Relaxed structures from a DFT study of an O vacancy holding one H in amorphous In-W oxide (In:W = 5:1)

They can include metastable forms and reference structures, such as a clean host or a free molecule. Learned potentials proposed many of the starting structures, and made any amorphous part.

A periodic cell (HIn50O104W10, charge +1), relaxed in r2SCAN:
165
Lattice="13.1703 0 0 0 13.1703 0 0 0 13.1703" pbc="T T T"
In 7.83 4.079 0.151
In 0.996 3.927 0.303
O 8.057 0.032 0.376
O 4.347 2.303 0.363
In 2.594 6.843 0.355
O 7.336 10.355 0.431
O 2.641 12.951 0.387
O 0.607 6.062 0.613
In 6.015 8.682 0.584
In 2.994 10.84 0.648
O 5.873 4.489 0.754
O 4.532 7.234 0.841
O 11.074 5.915 0.871
O 10.149 8.82 0.981
In 10.695 3.75 1.159
In 9.142 6.853 1.196
In 6.244 11.938 1.323
O 4.838 10.316 1.44
O 7.161 7.343 1.72
O 0.432 0.618 1.823
O 1.361 10.518 1.809
O 2.016 2.912 1.851
O 12.598 3.747 1.893
O 8.915 4.704 1.896
O 7.492 2.376 2.015
In 5.442 2.723 2.046
O 10.494 1.863 2.114
O 2.13 7.95 2.058
O 11.682 10.822 2.243
In 2.789 0.893 2.322
In 5.524 6.058 2.309
O 4.871 0.119 2.361
O 3.636 4.948 2.383
In 12.551 6.073 2.449
O 12.704 8.335 2.482
W 10.996 9.245 2.757
In 8.835 0.903 2.86
In 0.196 11.983 2.91
O 10.139 7.415 3.019
In 12.372 1.988 3.126
O 9.241 10.173 3.079
O 7.37 12.5 3.075
W 2.395 4.034 3.34
O 1.196 5.31 3.285
W 1.326 8.933 3.294
O 3.88 2.424 3.484
In 8.071 3.79 3.621
O 6.043 4.276 3.644
O 3.025 9.637 3.857
O 2.156 13.005 4.04
O 5.182 7.154 4.083
O 6.8 10.146 4.125
O 1.001 2.726 4.231
In 4.982 9.211 4.202
O 12.551 0.166 4.293
O 0.655 10.473 4.301
W 8.357 11.111 4.349
O 9.606 12.596 4.29
In 5.544 12.96 4.335
O 12.017 5.661 4.441
O 11.275 9.28 4.51
O 8.5 2 4.692
O 1.073 7.81 4.654
In 10.151 6.431 4.821
O 11.48 2.702 4.918
O 3.006 4.298 5.106
O 9.053 4.76 5.142
In 4.914 3.302 5.192
In 2.525 11.229 5.242
O 4.606 11.375 5.317
O 5.71 1.468 5.531
In 1.036 1.042 5.603
In 12.88 4.134 5.644
O 9.048 10.472 5.825
O 7.123 12.249 5.791
In 11.104 13.031 5.786
In 5.168 6.656 6.105
In 9.858 3.057 6.187
O 9.713 7.762 6.237
O 5.13 8.852 6.334
In 7.554 1.081 6.506
In 10.803 9.469 6.599
O 2.03 9.655 6.739
O 4.982 4.605 6.819
In 1.072 7.681 6.78
O 11.728 11.293 6.779
O 1.774 12.485 6.796
O 1.171 3.007 6.925
O 3.131 6.824 6.897
In 6.004 10.781 6.914
O 12.6 0.731 6.968
O 7.065 6.397 6.965
O 9.661 0.829 7.064
In 2.508 4.749 7.204
O 0.442 5.708 7.153
O 8.076 2.997 7.327
O 11.505 3.791 7.374
In 0.397 10.814 7.537
O 12.612 8.774 7.733
In 6.892 4.549 7.902
In 8.503 7.566 7.871
In 3.693 8.814 7.902
O 7.416 9.591 7.995
O 3.704 1.454 8.103
O 6.322 0.513 8.32
In 12.799 2.183 8.323
O 4.56 10.677 8.527
O 9.926 9.301 8.609
O 8.747 11.787 8.731
In 12 5.226 8.796
O 10.32 6.599 8.764
In 2.387 12.937 8.772
In 9.818 0.354 9.083
O 5.847 3.115 9.054
O 5.169 7.544 9.089
W 5.126 1.53 9.193
O 2.166 8.178 9.174
O 2.517 4.711 9.309
O 1.359 11.178 9.352
O 1.163 1.221 9.508
W 8.374 10.236 9.498
In 11.52 8.221 9.59
O 10.893 1.99 9.723
O 7.412 5.627 9.696
O 12.953 3.539 9.929
O 11.386 12.317 9.918
O 7.948 8.012 9.984
O 12.995 6.54 10.186
O 4.006 13.058 10.217
In 1.899 2.979 10.306
In 1.961 6.41 10.332
O 10.599 4.58 10.438
W 6.195 7.011 10.414
O 6.93 10.761 10.494
In 4.919 11.163 10.546
H 6.055 0.914 10.651
In 9.287 6.224 10.68
In 1.727 9.6 10.678
O 8.508 0.422 10.793
O 4.037 2.476 10.786
O 12.558 9.719 10.826
O 9.595 10.241 10.951
O 5.23 5.675 11.162
W 11.282 3.012 11.255
W 11.917 11.366 11.309
O 10.763 7.539 11.468
O 5.971 8.268 11.68
O 3.345 10.485 11.755
O 1.818 7.866 11.868
O 0.278 12.054 11.906
W 7.306 0.672 12.059
O 12.068 1.598 12.118
In 3.794 0.865 12.182
O 7.062 2.412 12.248
O 1.708 2.245 12.285
In 4.494 4.058 12.309
O 12.404 4.186 12.296
O 2.587 5.005 12.266
In 12.247 6.366 12.291
O 5.711 12.79 12.444
O 9.835 3.124 12.459
O 8.361 5.931 12.525
O 10.887 11.562 12.745
In 0.568 0.658 12.954
In 9.249 10.243 13.005

A periodic cell (HIn50O104W10, charge +1), relaxed in HSE06:
165
Lattice="13.1703 0 0 0 13.1703 0 0 0 13.1703" pbc="T T T"
In 7.819 4.158 0.128
O 4.403 2.334 0.349
In 1.008 3.945 0.309
In 2.586 6.875 0.316
O 8.283 0.152 0.396
O 2.674 12.989 0.374
O 7.339 10.374 0.453
O 0.606 6.075 0.601
In 6.011 8.673 0.556
In 2.969 10.876 0.612
O 5.872 4.546 0.74
O 11.084 5.915 0.904
O 4.507 7.241 0.86
O 10.151 8.82 0.997
In 10.691 3.755 1.173
In 9.15 6.862 1.216
O 4.804 10.287 1.316
In 6.192 11.881 1.382
O 7.154 7.341 1.687
O 0.437 0.606 1.832
O 1.367 10.554 1.807
O 2.037 2.892 1.851
O 12.605 3.732 1.873
O 8.898 4.69 1.876
In 5.418 2.852 2.046
O 2.096 8.002 2.001
O 7.426 2.364 2.089
O 10.476 1.893 2.155
O 11.664 10.818 2.242
In 5.513 6.093 2.318
In 2.796 0.854 2.364
O 3.691 4.874 2.447
In 12.592 6.071 2.439
O 4.764 13.093 2.443
O 12.692 8.343 2.497
W 11.008 9.241 2.766
In 8.816 0.914 2.861
In 0.159 11.989 2.913
O 10.104 7.449 3.038
In 12.364 1.996 3.13
O 9.232 10.193 3.068
O 7.363 12.518 3.052
O 1.238 5.281 3.26
W 1.356 8.969 3.273
W 2.401 3.986 3.35
O 3.911 2.382 3.478
In 8.068 3.784 3.619
O 6.057 4.311 3.671
O 3.04 9.65 3.84
O 5.195 7.169 4.094
O 6.754 10.197 4.051
O 2.114 13.013 4.08
O 1.011 2.701 4.219
In 4.981 9.209 4.247
O 12.501 0.169 4.286
O 0.661 10.482 4.277
W 8.34 11.11 4.323
O 9.565 12.594 4.316
O 12.041 5.678 4.418
In 5.537 12.94 4.37
O 11.255 9.305 4.508
O 1.108 7.83 4.609
O 8.525 2.008 4.705
In 10.175 6.436 4.809
O 11.495 2.741 4.915
O 3.003 4.231 5.12
O 9.089 4.763 5.097
In 4.931 3.288 5.186
In 2.514 11.241 5.251
O 4.586 11.362 5.359
O 5.73 1.462 5.531
In 0.998 1.032 5.599
In 12.868 4.151 5.651
O 9 10.421 5.78
O 7.106 12.236 5.796
In 11.079 13.018 5.801
In 5.188 6.63 6.098
In 9.861 3.072 6.17
O 9.766 7.736 6.255
O 5.141 8.824 6.34
In 7.569 1.081 6.501
In 10.778 9.483 6.607
In 1.053 7.682 6.729
O 2.011 9.64 6.721
O 5.018 4.601 6.79
O 11.729 11.286 6.772
O 1.741 12.472 6.813
O 12.571 0.756 6.947
O 1.143 3.02 6.911
O 3.129 6.808 6.868
In 6.002 10.76 6.919
O 7.073 6.39 6.983
O 9.648 0.801 7.096
O 0.442 5.722 7.117
In 2.474 4.754 7.188
O 8.085 3.008 7.301
O 11.494 3.804 7.373
In 0.395 10.802 7.534
O 12.608 8.777 7.721
In 8.509 7.574 7.849
In 6.902 4.54 7.905
In 3.677 8.778 7.865
O 7.411 9.581 7.978
O 3.737 1.365 8.147
In 12.792 2.189 8.309
O 6.377 0.548 8.366
O 4.521 10.643 8.482
O 9.911 9.295 8.617
In 11.97 5.215 8.809
O 10.312 6.596 8.768
O 8.75 11.756 8.794
In 2.385 12.938 8.784
O 5.822 3.123 9.04
In 9.788 0.348 9.119
O 5.152 7.524 9.101
W 5.161 1.527 9.223
O 2.171 8.17 9.155
O 2.479 4.704 9.294
O 1.347 11.179 9.349
O 1.162 1.233 9.476
W 8.33 10.208 9.517
In 11.512 8.217 9.575
O 7.413 5.601 9.71
O 10.878 1.976 9.758
O 12.941 3.525 9.913
O 7.922 7.984 9.942
O 11.383 12.311 9.943
O 12.982 6.533 10.159
In 1.895 2.966 10.3
In 1.929 6.406 10.294
O 4.029 13.03 10.264
O 10.604 4.577 10.445
W 6.195 6.985 10.396
O 6.848 10.723 10.443
In 4.856 11.108 10.475
In 1.728 9.58 10.642
H 6.026 0.996 10.715
In 9.295 6.224 10.665
O 8.473 0.404 10.808
O 4.02 2.476 10.785
O 12.568 9.741 10.812
O 9.451 10.143 10.992
O 5.245 5.651 11.145
W 11.308 3.013 11.258
W 11.993 11.393 11.308
O 10.787 7.523 11.448
O 5.992 8.216 11.678
O 3.315 10.472 11.727
O 1.817 7.852 11.822
O 0.319 12.107 11.924
O 12.103 1.622 12.123
W 7.397 0.715 12.165
In 3.876 0.877 12.197
O 1.708 2.29 12.285
O 7.148 2.459 12.285
In 4.482 4.071 12.297
O 12.437 4.203 12.272
O 2.601 5.025 12.292
In 12.231 6.345 12.293
O 9.89 3.142 12.464
O 8.407 5.968 12.523
O 5.825 12.894 12.587
O 10.915 11.498 12.695
In 0.609 0.706 12.978
In 9.25 10.238 13.04

A periodic cell (HIn50O104W10, net moment 1 μB), relaxed in r2SCAN:
165
Lattice="13.1703 0 0 0 13.1703 0 0 0 13.1703" pbc="T T T"
O 7.625 9.594 0.097
In 7.189 5.061 0.158
O 8.462 0.893 0.304
In 0.928 3.848 0.34
In 2.504 6.826 0.353
O 2.731 13.009 0.362
In 5.925 8.471 0.595
O 4.508 6.949 0.69
In 3.357 10.894 0.739
O 5.351 4.157 0.796
O 0.699 5.912 0.906
O 11.15 5.89 0.972
O 10.264 8.685 0.982
In 10.559 3.711 1.134
In 9.232 6.771 1.423
O 7.016 6.807 1.502
O 2.339 2.994 1.688
O 8.726 4.664 1.696
O 0.452 0.581 1.756
O 12.544 3.588 1.776
O 2.197 8.232 1.808
O 4.914 9.869 1.799
In 5.387 2.239 1.852
O 1.603 10.672 1.91
O 10.415 1.921 2.2
O 11.698 10.847 2.239
O 7.312 2.306 2.386
O 12.682 8.329 2.401
O 4.576 0.339 2.456
In 2.535 0.909 2.513
O 3.138 5.357 2.508
In 5.197 5.957 2.471
In 12.623 6.054 2.625
W 11.009 9.272 2.703
In 8.786 0.903 2.914
In 0.221 11.954 2.928
In 12.354 1.917 3.076
O 9.244 10.217 3.093
O 9.925 7.537 3.159
W 1.389 8.971 3.215
O 7.378 12.452 3.21
O 4.061 2.764 3.418
W 2.43 3.945 3.383
In 7.988 3.846 3.607
O 0.852 4.758 3.752
O 1.381 2.225 3.915
O 6.097 4.656 3.897
In 5.049 9.375 3.916
O 5.147 7.311 4.031
O 2.985 9.44 4.04
O 2.073 12.788 4.122
In 5.575 12.979 4.249
O 12.516 0.134 4.276
O 0.608 10.353 4.275
O 9.654 12.685 4.287
O 1.083 7.605 4.386
W 8.384 11.163 4.36
O 11.307 9.246 4.467
O 6.94 10.012 4.53
O 11.919 5.907 4.571
O 8.551 2.064 4.755
O 11.643 2.796 4.843
In 10.019 6.544 4.924
O 9.124 4.751 5.047
O 3.051 4.241 5.13
O 4.625 11.322 5.126
In 5.042 3.372 5.201
In 2.546 11.12 5.311
O 5.704 1.48 5.513
In 1.032 0.941 5.593
In 12.877 4.286 5.61
In 11.087 12.968 5.82
O 9.233 10.766 5.873
O 7.08 12.284 5.877
In 5.189 6.726 6.026
In 9.91 3.057 6.113
O 9.559 7.93 6.261
O 5.037 8.839 6.361
In 7.573 1.116 6.485
In 1.042 7.64 6.486
In 10.823 9.517 6.534
O 1.177 3.005 6.758
O 1.989 9.568 6.763
In 6 10.67 6.775
O 11.821 11.284 6.819
O 12.622 0.706 6.943
O 4.972 4.668 6.858
O 7.079 6.427 6.915
O 3.09 6.83 6.886
O 1.856 12.42 6.872
O 9.708 0.91 7.073
O 0.49 5.712 7.106
In 2.572 4.727 7.194
O 8.086 3.061 7.314
O 11.518 3.818 7.303
O 12.625 8.721 7.614
In 0.439 10.777 7.63
In 6.88 4.586 7.908
In 8.457 7.585 7.934
In 3.635 8.733 7.949
O 7.426 9.62 8.039
O 3.814 1.497 8.236
In 12.903 2.203 8.239
O 6.48 0.689 8.409
O 9.919 9.383 8.6
O 4.578 10.555 8.564
In 12.03 5.259 8.679
O 10.286 6.674 8.739
O 8.734 11.972 8.751
In 2.501 12.861 8.834
In 9.783 0.607 9.128
O 5.272 7.322 9.126
O 5.843 3.227 9.234
W 5.237 1.568 9.311
O 2.652 4.655 9.299
W 8.418 10.394 9.425
O 1.449 11.095 9.404
O 1.252 1.188 9.462
O 2.404 8.161 9.529
In 11.562 8.253 9.476
O 7.575 5.806 9.568
O 11.188 2.01 9.679
O 13.156 3.628 9.787
O 12.931 6.622 9.987
O 11.18 12.463 10.072
O 10.697 4.518 10.216
O 7.945 8.184 10.208
O 4.178 12.969 10.199
In 1.99 2.913 10.304
In 1.828 6.316 10.293
W 6.333 7.143 10.488
O 6.965 10.846 10.534
In 9.422 6.016 10.618
In 4.769 10.807 10.633
O 8.536 1.097 10.725
H 6.223 0.975 10.845
O 12.439 9.742 10.774
In 1.48 9.524 10.857
O 9.599 10.322 10.906
O 4.119 2.378 11.003
W 11.582 3.08 11.187
O 10.803 7.543 11.446
W 11.743 11.4 11.374
O 5.812 5.681 11.539
O 5.646 8.428 11.576
O 3.119 10.199 11.892
O 0.169 12.037 11.917
O 1.176 7.659 12.011
O 12.391 1.735 12.085
O 7.505 3.35 12.11
In 4.413 4.173 12.075
O 12.616 4.444 12.101
O 2.592 5.161 12.074
In 4.177 0.479 12.214
W 7.543 1.565 12.152
O 1.807 2.351 12.311
O 10.179 3.186 12.325
In 9.298 8.801 12.307
O 8.478 6.528 12.442
In 12.441 6.567 12.444
O 5.142 11.711 12.584
In 7.248 11.533 12.688
O 10.788 11.489 12.802
In 0.798 0.589 12.871
O 5.814 1.42 13.069

A periodic cell (HIn50O104W10, net moment 1 μB), relaxed in HSE06:
165
Lattice="13.1703 0 0 0 13.1703 0 0 0 13.1703" pbc="T T T"
O 7.625 9.58 0.088
In 7.188 5.06 0.15
O 8.471 0.868 0.265
In 2.499 6.851 0.319
O 2.755 13.023 0.335
In 0.902 3.848 0.359
In 5.932 8.446 0.583
O 4.484 6.957 0.732
In 3.356 10.905 0.71
O 5.357 4.135 0.786
O 0.718 5.904 0.899
O 11.164 5.883 0.983
O 10.269 8.676 1.006
In 10.55 3.691 1.147
In 9.245 6.756 1.428
O 7.015 6.788 1.488
O 2.301 3.018 1.722
O 8.735 4.661 1.692
O 0.485 0.58 1.766
O 12.528 3.566 1.777
O 2.141 8.19 1.827
O 4.902 9.854 1.761
In 5.411 2.238 1.864
O 1.626 10.663 1.905
O 10.414 1.907 2.217
O 11.707 10.834 2.254
O 7.333 2.288 2.391
O 12.665 8.321 2.419
O 4.579 0.356 2.48
In 5.212 5.97 2.487
In 2.549 0.926 2.554
O 3.178 5.346 2.594
In 12.637 6.054 2.607
W 11.016 9.27 2.714
In 0.234 11.954 2.921
In 8.8 0.901 2.962
In 12.351 1.915 3.092
O 9.251 10.244 3.097
O 9.88 7.563 3.163
W 1.399 8.978 3.226
O 7.388 12.468 3.235
O 4.054 2.756 3.412
W 2.433 3.944 3.404
In 7.991 3.839 3.598
O 0.86 4.753 3.754
O 1.38 2.211 3.94
O 6.1 4.625 3.858
In 5.052 9.376 3.876
O 5.196 7.322 4.046
O 2.994 9.44 4.027
O 2.064 12.781 4.127
O 12.509 0.129 4.269
O 0.615 10.363 4.258
O 9.641 12.678 4.342
In 5.586 12.976 4.26
O 1.074 7.644 4.408
W 8.38 11.156 4.362
O 11.898 5.875 4.518
O 11.293 9.248 4.467
O 6.923 10.031 4.487
O 8.556 2.072 4.768
O 11.633 2.79 4.857
In 10.021 6.541 4.896
O 9.122 4.756 5.023
O 4.623 11.321 5.117
In 5.046 3.375 5.189
O 3.043 4.187 5.161
In 2.554 11.125 5.309
O 5.726 1.492 5.49
In 1.015 0.933 5.589
In 12.85 4.293 5.603
In 11.092 12.984 5.835
O 9.199 10.703 5.861
O 7.072 12.277 5.892
In 5.216 6.741 6.041
In 9.896 3.074 6.115
O 9.662 7.871 6.304
O 5.04 8.833 6.38
In 7.574 1.116 6.489
In 1.039 7.655 6.5
In 10.829 9.526 6.537
O 1.133 3.032 6.755
O 5.025 4.698 6.808
O 1.99 9.579 6.758
In 5.991 10.665 6.77
O 11.825 11.29 6.808
O 12.621 0.722 6.942
O 3.077 6.83 6.883
O 1.848 12.424 6.866
O 7.096 6.454 6.963
O 9.7 0.904 7.099
O 0.46 5.735 7.077
In 2.517 4.746 7.176
O 8.081 3.07 7.299
O 11.495 3.842 7.303
O 12.632 8.745 7.627
In 0.44 10.78 7.621
In 6.893 4.593 7.904
In 8.486 7.611 7.931
In 3.63 8.731 7.941
O 7.437 9.643 8.017
O 3.796 1.491 8.23
In 12.889 2.226 8.227
O 6.449 0.709 8.403
O 9.916 9.385 8.603
O 4.576 10.539 8.554
In 12.009 5.266 8.687
O 10.283 6.68 8.775
O 8.729 11.964 8.798
In 2.462 12.894 8.826
In 9.78 0.605 9.149
O 5.809 3.233 9.191
O 5.243 7.254 9.158
W 5.214 1.585 9.297
O 2.599 4.658 9.268
O 1.241 1.228 9.447
W 8.399 10.382 9.428
O 1.436 11.114 9.393
O 2.4 8.163 9.514
In 11.56 8.259 9.478
O 7.569 5.73 9.622
O 11.178 2.017 9.694
O 13.136 3.633 9.781
O 12.937 6.633 9.955
O 7.916 8.136 10.126
O 11.165 12.457 10.103
O 10.707 4.534 10.25
O 4.142 12.981 10.185
In 1.972 2.935 10.307
In 1.824 6.325 10.276
W 6.339 7.084 10.477
O 6.935 10.809 10.515
In 9.422 6.025 10.628
In 4.745 10.858 10.597
O 8.497 1.102 10.706
H 6.186 0.987 10.824
In 1.497 9.523 10.829
O 12.459 9.766 10.754
O 9.549 10.281 10.909
O 4.112 2.394 10.996
W 11.6 3.086 11.183
W 11.79 11.409 11.376
O 10.823 7.554 11.458
O 5.832 5.634 11.562
O 5.69 8.337 11.597
O 3.123 10.202 11.867
O 0.175 12.092 11.93
O 2.628 5.213 12.035
O 1.165 7.665 11.996
O 12.436 1.763 12.069
In 4.405 4.174 12.087
O 12.638 4.457 12.09
In 4.199 0.488 12.195
W 7.542 1.557 12.152
O 7.551 3.329 12.155
O 1.817 2.399 12.32
O 10.226 3.174 12.339
In 9.332 8.811 12.345
In 12.442 6.557 12.441
O 8.505 6.532 12.455
O 5.14 11.718 12.549
In 7.234 11.499 12.658
O 10.828 11.409 12.787
In 0.832 0.627 12.892
O 5.821 1.416 13.067

A periodic cell (HIn50O104W10, charge -1), relaxed in r2SCAN:
165
Lattice="13.1703 0 0 0 13.1703 0 0 0 13.1703" pbc="T T T"
In 7.181 4.919 0.109
In 2.487 7.057 0.231
O 7.813 0.05 0.279
In 0.723 3.793 0.284
O 7.312 10.214 0.589
O 5.297 4.215 0.741
In 6.005 8.582 0.681
O 0.759 5.886 0.791
In 3.229 10.812 0.76
O 11.132 5.904 0.909
O 4.425 7.302 0.947
O 10.157 8.838 0.937
O 2.776 12.854 0.863
In 10.464 3.703 1.133
In 9.243 6.872 1.124
In 6.231 11.939 1.268
O 7.043 6.855 1.42
O 0.352 0.533 1.683
O 2.126 2.945 1.673
O 8.714 4.702 1.7
In 5.415 2.312 1.806
O 12.432 3.646 1.829
O 4.957 10.146 1.934
O 1.469 10.419 1.883
O 10.367 1.842 2.141
O 2.069 7.902 2.067
O 7.389 2.229 2.247
O 11.648 10.782 2.249
O 4.985 0.193 2.407
In 5.236 6.01 2.412
O 12.618 8.23 2.417
O 3.279 5.188 2.541
In 12.597 5.94 2.504
In 2.561 0.876 2.564
W 11.021 9.179 2.744
In 0.206 11.907 2.849
In 8.787 0.848 2.974
In 12.318 1.839 3.024
O 9.866 7.524 3.012
O 9.231 10.175 3.144
O 7.381 12.334 3.125
O 3.945 2.47 3.324
W 2.361 3.876 3.313
W 1.343 8.902 3.331
In 7.987 3.793 3.529
O 6.014 4.428 3.635
O 0.88 4.81 3.723
O 1.273 2.184 3.907
In 5.027 9.338 4.046
O 5.223 7.271 4.067
O 2.968 9.402 4.074
O 2.122 12.776 4.138
O 12.496 0.062 4.259
O 0.597 10.396 4.295
O 11.802 5.763 4.415
W 8.408 11.078 4.443
O 9.601 12.638 4.359
In 5.61 12.951 4.369
O 11.281 9.181 4.502
O 0.914 7.68 4.596
O 6.93 9.987 4.561
O 8.496 2.029 4.752
O 11.586 2.728 4.808
In 9.945 6.513 4.785
O 9.011 4.737 5.031
In 5.001 3.312 5.1
O 3.029 4.067 5.079
O 4.622 11.312 5.227
In 2.523 11.108 5.341
O 5.72 1.476 5.549
In 12.819 4.256 5.547
In 1.006 0.912 5.582
In 11.091 12.934 5.846
O 9.244 10.643 5.926
O 7.115 12.272 5.874
In 9.886 3.053 6.08
In 5.169 6.722 6.075
O 9.635 7.823 6.249
O 5.041 8.844 6.382
In 7.573 1.11 6.573
In 10.866 9.43 6.606
O 1.113 2.975 6.688
O 5.021 4.651 6.72
In 1.07 7.66 6.676
O 2.023 9.607 6.821
O 11.821 11.236 6.808
O 12.613 0.657 6.948
O 7.079 6.455 6.9
O 3.099 6.809 6.932
In 6.012 10.686 6.888
O 1.848 12.427 6.887
O 0.47 5.675 7.029
O 9.701 0.861 7.127
In 2.529 4.676 7.098
O 8.147 3.046 7.333
O 11.492 3.782 7.287
O 12.656 8.741 7.694
In 0.436 10.803 7.673
In 6.924 4.594 7.833
In 8.503 7.553 7.929
O 3.872 1.483 8.047
In 3.695 8.778 8.009
O 7.492 9.636 7.995
In 12.878 2.185 8.203
O 6.528 0.643 8.469
In 12.068 5.248 8.647
O 9.959 9.318 8.635
O 4.635 10.574 8.642
O 10.37 6.605 8.703
In 2.548 12.859 8.833
O 8.769 11.892 8.865
O 5.862 3.21 9.037
In 9.726 0.581 9.195
W 5.186 1.592 9.228
O 2.665 4.638 9.169
O 5.25 7.299 9.261
O 1.298 1.227 9.362
O 2.279 8.272 9.405
O 7.648 5.723 9.525
W 8.42 10.293 9.507
O 1.42 11.176 9.456
In 11.577 8.216 9.552
O 13.159 3.643 9.689
O 11.291 1.845 9.818
O 13.052 6.619 9.886
O 7.978 8.087 10.037
O 11.235 12.397 9.99
In 1.936 6.37 10.125
O 4.252 12.974 10.126
In 1.989 2.933 10.226
O 10.653 4.4 10.239
W 6.431 7.016 10.516
O 6.982 10.676 10.535
In 9.507 6.095 10.614
O 12.418 9.808 10.736
O 4.183 2.389 10.785
In 4.897 10.954 10.753
O 8.539 0.902 10.895
H 6.258 0.972 10.868
In 1.493 9.589 10.856
O 9.666 10.283 10.992
W 11.651 3.111 11.167
O 10.877 7.485 11.42
W 11.664 11.383 11.354
O 5.947 5.468 11.48
O 3.19 6.077 11.718
O 5.973 8.249 11.752
O 3.205 10.127 11.902
In 4.233 4.285 12.011
O 12.52 4.598 12.011
O 0.027 12.015 12
O 13.012 2.135 12.125
O 1.035 7.935 12.099
In 3.813 0.554 12.179
W 7.359 1.286 12.211
O 2.307 3.505 12.172
O 10.392 2.835 12.404
O 8.47 6.245 12.379
In 12.471 6.677 12.429
O 7.727 2.99 12.481
O 5.003 11.892 12.691
In 1.045 0.503 12.806
O 10.673 11.681 12.831
O 5.566 1.482 12.988
In 9.164 10.267 13.027

A periodic cell (HIn50O104W10, charge -1), relaxed in HSE06:
165
Lattice="13.1703 0 0 0 13.1703 0 0 0 13.1703" pbc="T T T"
In 7.182 4.913 0.111
O 7.771 0.055 0.239
In 2.489 7.054 0.224
In 0.728 3.804 0.282
O 7.302 10.197 0.582
In 5.999 8.56 0.679
O 5.311 4.197 0.752
O 0.77 5.889 0.808
In 3.226 10.842 0.763
O 11.146 5.901 0.926
O 2.805 12.875 0.904
O 4.423 7.274 0.955
O 10.149 8.816 0.953
In 10.466 3.687 1.142
In 9.249 6.846 1.145
In 6.232 11.924 1.257
O 7.044 6.843 1.421
O 0.356 0.533 1.687
O 2.104 2.976 1.694
O 8.725 4.684 1.703
In 5.43 2.279 1.8
O 12.431 3.638 1.82
O 4.946 10.137 1.905
O 1.463 10.457 1.877
O 2.067 7.969 2.023
O 10.37 1.833 2.151
O 7.388 2.219 2.286
O 11.644 10.765 2.252
O 5.041 0.171 2.413
In 5.249 6.011 2.431
O 12.618 8.237 2.422
In 12.609 5.93 2.505
In 2.533 0.882 2.582
O 3.307 5.176 2.61
W 11.025 9.171 2.748
In 0.179 11.916 2.846
In 8.8 0.857 3.011
In 12.317 1.847 3.029
O 9.865 7.526 3.022
O 9.241 10.181 3.147
O 7.416 12.335 3.118
O 3.946 2.455 3.299
W 2.368 3.867 3.328
W 1.355 8.939 3.306
In 7.986 3.797 3.533
O 6.028 4.439 3.649
O 0.896 4.801 3.729
O 1.27 2.179 3.913
In 5.023 9.344 4.043
O 2.973 9.445 4.043
O 5.236 7.287 4.075
O 2.118 12.796 4.165
O 12.482 0.071 4.258
O 0.603 10.409 4.276
O 11.82 5.766 4.403
W 8.407 11.075 4.431
O 9.596 12.634 4.392
In 5.635 12.939 4.37
O 11.276 9.183 4.495
O 6.92 10.01 4.513
O 0.953 7.71 4.56
O 8.516 2.041 4.766
O 11.578 2.745 4.805
In 9.972 6.515 4.781
O 9.033 4.748 5.005
In 5.01 3.312 5.09
O 3.03 4.011 5.101
O 4.623 11.32 5.235
In 2.529 11.127 5.342
O 5.748 1.483 5.515
In 12.809 4.256 5.542
In 0.989 0.915 5.582
O 9.223 10.604 5.904
O 7.114 12.264 5.878
In 11.086 12.939 5.862
In 9.882 3.078 6.079
In 5.194 6.731 6.078
O 9.695 7.794 6.269
O 5.048 8.847 6.387
In 7.576 1.117 6.577
In 1.065 7.663 6.635
In 10.865 9.442 6.607
O 1.086 2.987 6.682
O 5.067 4.674 6.676
O 2.022 9.606 6.804
O 11.823 11.242 6.808
O 12.599 0.685 6.938
O 7.089 6.475 6.949
O 3.094 6.816 6.92
In 6.013 10.686 6.898
O 1.827 12.42 6.896
O 0.467 5.688 6.986
In 2.491 4.695 7.079
O 9.685 0.847 7.158
O 8.144 3.062 7.311
O 11.486 3.802 7.284
O 12.663 8.749 7.674
In 0.438 10.789 7.662
In 6.93 4.601 7.837
In 8.531 7.571 7.926
O 3.856 1.472 8.029
In 3.685 8.788 7.99
O 7.506 9.647 7.993
In 12.873 2.201 8.196
O 6.498 0.654 8.457
In 12.065 5.255 8.645
O 9.963 9.316 8.64
O 4.647 10.555 8.639
O 10.368 6.606 8.723
In 2.502 12.874 8.841
O 8.759 11.88 8.923
O 5.829 3.205 8.984
O 2.622 4.651 9.141
In 9.723 0.577 9.217
W 5.157 1.6 9.204
O 5.255 7.254 9.294
O 1.296 1.263 9.351
O 2.338 8.286 9.44
O 1.404 11.168 9.447
In 11.586 8.215 9.547
W 8.406 10.278 9.522
O 7.647 5.675 9.572
O 13.149 3.642 9.684
O 11.283 1.857 9.833
O 13.083 6.643 9.805
O 7.973 8.056 10.014
O 11.201 12.393 10.037
In 1.947 6.387 10.117
O 4.219 12.977 10.104
In 1.988 2.958 10.225
O 10.682 4.418 10.253
W 6.443 6.97 10.52
O 6.957 10.636 10.522
In 9.516 6.093 10.624
O 12.417 9.817 10.748
In 4.88 10.982 10.738
O 4.175 2.396 10.754
O 8.501 0.932 10.876
H 6.223 0.974 10.852
In 1.501 9.586 10.856
O 9.64 10.243 11.004
W 11.667 3.12 11.164
O 10.917 7.459 11.407
W 11.653 11.374 11.376
O 5.938 5.439 11.497
O 3.152 6.03 11.73
O 6.016 8.185 11.77
O 3.187 10.165 11.908
In 4.232 4.267 12.042
O 12.561 4.609 11.997
O 13.154 12.046 12.019
O 13.003 2.143 12.126
O 1.04 7.914 12.081
In 3.796 0.554 12.168
W 7.328 1.29 12.193
O 2.315 3.469 12.181
O 10.413 2.877 12.4
O 8.499 6.216 12.399
O 7.717 2.97 12.511
In 12.476 6.668 12.454
O 5.003 11.909 12.671
In 1.055 0.514 12.805
O 10.656 11.627 12.843
O 5.538 1.502 12.966
In 9.153 10.216 13.03
